Calculated properties

[r2SCAN meta-GGA] LiCuGa2S4 [I-42m]: bulk modulus = 68 GPa
[r2SCANh] K12Ti12TeS29 [C2]: theoretical band gap = 2.00 eV
[r2SCANh] orthorhombic ZnGeO3 [Pnma]: magnetic moment = 0.00 μB per atom
[r2SCAN+rVV10] trigonal InGaSe3 [P31c], (0001) surface plane (remark: may be polar): surface energy = 0.16 J/m²